First-principles data

When BiNiO3 [R3] is calculated with r2SCAN+U and HSE06, the piezoelectric stress coefficient e_33 maximized over crystal orientation is 0.91 C/m2, the largest longitudinal piezoelectric charge coefficient is 4.9 pC/N, the maximum piezoelectric strain constant in shear is 5.8 pC/N, the magnitude of d_h is 6.0 pC/N, the highest longitudinal piezoelectric coefficient g is 29.2 mV m/N and the maximum k_t² is 3.0 %.
We ran r2SCAN+rVV10 and r2SCAN on Cd2ZnTe3 [Cc] and found that its piezoelectric stress coefficient e_33 maximized over crystal orientation is 0.07 C/m2, its largest longitudinal piezoelectric charge coefficient is 1.5 pC/N, its maximum piezoelectric strain constant in shear is 2.7 pC/N, its magnitude of d_h is 0.1 pC/N, its highest longitudinal piezoelectric coefficient g is 15.9 mV m/N and its maximum k_t² is 0.1 %.
When Ruddlesden–Popper Ca3Mn2O7 [Cmc2_1] is calculated with r2SCAN+U and PBEsol+U, the piezoelectric stress coefficient e_33 maximized over crystal orientation is 0.54 C/m2, the largest longitudinal piezoelectric charge coefficient is 3.0 pC/N, the maximum piezoelectric strain constant in shear is 3.0 pC/N, the magnitude of d_h is 1.1 pC/N, the highest longitudinal piezoelectric coefficient g is 11.3 mV m/N and the maximum k_t² is 0.4 %.
We ran r2SCAN+U and HSE06 on MgMn2Si4O12 [C2] and found that its piezoelectric stress coefficient e_33 maximized over crystal orientation is 0.45 C/m2, its largest longitudinal piezoelectric charge coefficient is 2.2 pC/N, its maximum piezoelectric strain constant in shear is 3.9 pC/N, its magnitude of d_h is 2.1 pC/N, its highest longitudinal piezoelectric coefficient g is 32.2 mV m/N and its maximum k_t² is 1.3 %.
We ran PBEsol+U on SnTa3(PO4)6 [R3] and found that its piezoelectric stress coefficient e_33 maximized over crystal orientation is 0.49 C/m2, its largest longitudinal piezoelectric charge coefficient is 5.9 pC/N, its maximum piezoelectric strain constant in shear is 14.6 pC/N, its magnitude of d_h is 0.8 pC/N, its highest longitudinal piezoelectric coefficient g is 58.6 mV m/N and its maximum k_t² is 1.6 %.
When Mo2Se3S [P-6m2] is calculated with r2SCAN+rVV10 and r2SCAN, the piezoelectric stress coefficient e_33 maximized over crystal orientation is 0.00 C/m2, the largest longitudinal piezoelectric charge coefficient is 0.0 pC/N, the maximum piezoelectric strain constant in shear is 0.0 pC/N, the magnitude of d_h is 0.0 pC/N, the highest longitudinal piezoelectric coefficient g is 0.1 mV m/N and the maximum k_t² is 0.0 %.
We ran DFT-r2SCAN on Ga2GeO4 [Ama2] and found that its piezoelectric stress coefficient e_33 maximized over crystal orientation is 0.75 C/m2, its largest longitudinal piezoelectric charge coefficient is 19.5 pC/N, its maximum piezoelectric strain constant in shear is 40.4 pC/N, its magnitude of d_h is 12.3 pC/N, its highest longitudinal piezoelectric coefficient g is 251 mV m/N and its maximum k_t² is 11.1 %.
When BaSnSi3O9 [P-6c2] is calculated with DFT-r2SCAN, the piezoelectric stress coefficient e_33 maximized over crystal orientation is 0.17 C/m2, the largest longitudinal piezoelectric charge coefficient is 1.5 pC/N, the maximum piezoelectric strain constant in shear is 2.9 pC/N, the magnitude of d_h is 0.0 pC/N, the highest longitudinal piezoelectric coefficient g is 22.9 mV m/N and the maximum k_t² is 0.2 %.
When In2Te2Se [Cc] is calculated with r2SCAN+rVV10 and r2SCAN, the piezoelectric stress coefficient e_33 maximized over crystal orientation is 0.31 C/m2, the largest longitudinal piezoelectric charge coefficient is 7.6 pC/N, the maximum piezoelectric strain constant in shear is 11.4 pC/N, the magnitude of d_h is 3.1 pC/N, the highest longitudinal piezoelectric coefficient g is 77.1 mV m/N and the maximum k_t² is 1.9 %.
We ran r2SCAN+rVV10 and r2SCAN on Sn(BF4)F [Cc] and found that its piezoelectric stress coefficient e_33 maximized over crystal orientation is 0.65 C/m2, its largest longitudinal piezoelectric charge coefficient is 12.5 pC/N, its maximum piezoelectric strain constant in shear is 27.9 pC/N, its magnitude of d_h is 2.6 pC/N, its highest longitudinal piezoelectric coefficient g is 133 mV m/N and its maximum k_t² is 3.6 %.
We ran r2SCAN+rVV10 and HSE06 on Ni(O2)2F2 [Pca2_1] and found that its piezoelectric stress coefficient e_33 maximized over crystal orientation is 0.10 C/m2, its largest longitudinal piezoelectric charge coefficient is 2.3 pC/N, its maximum piezoelectric strain constant in shear is 2.9 pC/N, its magnitude of d_h is 0.6 pC/N, its highest longitudinal piezoelectric coefficient g is 64.8 mV m/N and its maximum k_t² is 0.6 %.
When ZnO [P3m1] is calculated with DFT-r2SCAN, the piezoelectric stress coefficient e_33 maximized over crystal orientation is 1.17 C/m2, the largest longitudinal piezoelectric charge coefficient is 10.0 pC/N, the maximum piezoelectric strain constant in shear is 14.6 pC/N, the magnitude of d_h is 0.0 pC/N, the highest longitudinal piezoelectric coefficient g is 98.1 mV m/N and the maximum k_t² is 6.7 %.
When Cu2In2Te3S [C2] is calculated with r2SCAN+rVV10 and r2SCAN, the piezoelectric stress coefficient e_33 maximized over crystal orientation is 0.13 C/m2, the largest longitudinal piezoelectric charge coefficient is 1.6 pC/N, the maximum piezoelectric strain constant in shear is 3.2 pC/N, the magnitude of d_h is 1.2 pC/N, the highest longitudinal piezoelectric coefficient g is 12.8 mV m/N and the maximum k_t² is 0.1 %.
We ran r2SCAN+rVV10 and r2SCAN on Ga2SeS2 [I4_1md] and found that its piezoelectric stress coefficient e_33 maximized over crystal orientation is 0.10 C/m2, its largest longitudinal piezoelectric charge coefficient is 2.0 pC/N, its maximum piezoelectric strain constant in shear is 3.5 pC/N, its magnitude of d_h is 1.3 pC/N, its highest longitudinal piezoelectric coefficient g is 33.9 mV m/N and its maximum k_t² is 0.2 %.
We ran DFT-r2SCAN on Cu2InGaS4 [I-4] and found that its piezoelectric stress coefficient e_33 maximized over crystal orientation is 0.22 C/m2, its largest longitudinal piezoelectric charge coefficient is 2.5 pC/N, its maximum piezoelectric strain constant in shear is 5.0 pC/N, its magnitude of d_h is 0.0 pC/N, its highest longitudinal piezoelectric coefficient g is 26.3 mV m/N and its maximum k_t² is 0.4 %.
We ran DFT-r2SCAN on Ca3Ti2O7 [Cmc21] and found that its piezoelectric stress coefficient e_33 maximized over crystal orientation is 4.87 C/m2, its largest longitudinal piezoelectric charge coefficient is 26.5 pC/N, its maximum piezoelectric strain constant in shear is 41.7 pC/N, its magnitude of d_h is 15.9 pC/N, its highest longitudinal piezoelectric coefficient g is 27.8 mV m/N and its maximum k_t² is 10.4 %.
When defect chalcopyrite CdGa2Te4 [I-4] is calculated with r2SCAN+rVV10 and r2SCAN, the piezoelectric stress coefficient e_33 maximized over crystal orientation is 0.12 C/m2, the largest longitudinal piezoelectric charge coefficient is 2.4 pC/N, the maximum piezoelectric strain constant in shear is 5.2 pC/N, the magnitude of d_h is 0.0 pC/N, the highest longitudinal piezoelectric coefficient g is 23.7 mV m/N and the maximum k_t² is 0.2 %.
When B2AsP [I-42d] is calculated with DFT-r2SCAN, the piezoelectric stress coefficient e_33 maximized over crystal orientation is 0.19 C/m2, the largest longitudinal piezoelectric charge coefficient is 0.5 pC/N, the maximum piezoelectric strain constant in shear is 0.9 pC/N, the magnitude of d_h is 0.0 pC/N, the highest longitudinal piezoelectric coefficient g is 6.6 mV m/N and the maximum k_t² is 0.1 %.
We ran DFT-r2SCAN on AlAs3O9 [Cc] and found that its piezoelectric stress coefficient e_33 maximized over crystal orientation is 0.18 C/m2, its largest longitudinal piezoelectric charge coefficient is 1.9 pC/N, its maximum piezoelectric strain constant in shear is 3.4 pC/N, its magnitude of d_h is 0.3 pC/N, its highest longitudinal piezoelectric coefficient g is 30.2 mV m/N and its maximum k_t² is 0.4 %.
We ran DFT-r2SCAN on CsTaB2O6 [Pmn21] and found that its piezoelectric stress coefficient e_33 maximized over crystal orientation is 0.64 C/m2, its highest longitudinal piezoelectric coefficient g is 102 mV m/N, its max. e31,f (clamped film) is 1.05 C/m2 and its maximum energy harvesting figure of merit is 10.9 GPa.
When Ni2(O3)(SO4) [Pmn21] is calculated with r2SCAN+U and HSE06, the piezoelectric stress coefficient e_33 maximized over crystal orientation is 0.76 C/m2, the largest longitudinal piezoelectric charge coefficient is 17.1 pC/N, the maximum piezoelectric strain constant in shear is 40.7 pC/N, the magnitude of d_h is 2.0 pC/N, the highest longitudinal piezoelectric coefficient g is 190 mV m/N and the maximum k_t² is 5.3 %.
We ran DFT-r2SCAN on La3ZnAlS7 [P63] and found that its piezoelectric stress coefficient e_33 maximized over crystal orientation is 1.22 C/m2, its largest longitudinal piezoelectric charge coefficient is 41.3 pC/N, its maximum piezoelectric strain constant in shear is 44.1 pC/N, its magnitude of d_h is 11.3 pC/N, its highest longitudinal piezoelectric coefficient g is 204 mV m/N and its maximum k_t² is 13.8 %.
When KLiBeF4 [P6_3] is calculated with DFT-r2SCAN, the piezoelectric stress coefficient e_33 maximized over crystal orientation is 0.21 C/m2, the largest longitudinal piezoelectric charge coefficient is 3.5 pC/N, the maximum piezoelectric strain constant in shear is 4.7 pC/N, the magnitude of d_h is 0.1 pC/N, the highest longitudinal piezoelectric coefficient g is 80.5 mV m/N and the maximum k_t² is 1.2 %.
We ran DFT-r2SCAN on Nb3O7F [Cm] and found that its piezoelectric stress coefficient e_33 maximized over crystal orientation is 1.82 C/m2, its largest longitudinal piezoelectric charge coefficient is 7.3 pC/N, its maximum piezoelectric strain constant in shear is 6.8 pC/N, its magnitude of d_h is 4.7 pC/N, its highest longitudinal piezoelectric coefficient g is 47.4 mV m/N and its maximum k_t² is 7.9 %.